First-principles data

* Ni3Sn4 (space group R-3m): PBEsol + spin-orbit coupling resistivity at 300 K 7.1 μΩ cm [experimental value: Ni3Sn4 (C2/m): resistivity 28.5 μΩ cm (293 K)]
* L12 YPt3: PBEsol + spin-orbit coupling resistivity at 300 K 17.0 μΩ cm
* Ho2OsGe2 (space group C2/m): r2SCAN meta-GGA resistivity at 300 K 150.0 μΩ cm
* LaPdSi (space group I41md): r2SCAN meta-GGA resistivity at 300 K 82.0 μΩ cm
* alpha-Ta2C (space group P-3m1): r2SCAN meta-GGA resistivity at 300 K 14.0 μΩ cm [experimental value: resistivity 49 μΩ cm (293 K)]
* Sr2Sn2AsP (space group P4mm): PBEsol + spin-orbit coupling resistivity at 300 K 39.0 μΩ cm
* C15 YbCo2: DFT (PBEsol) resistivity at 300 K 17.0 μΩ cm
* Sc2SbSe (space group Pmmn): r2SCAN meta-GGA resistivity at 300 K 25.0 μΩ cm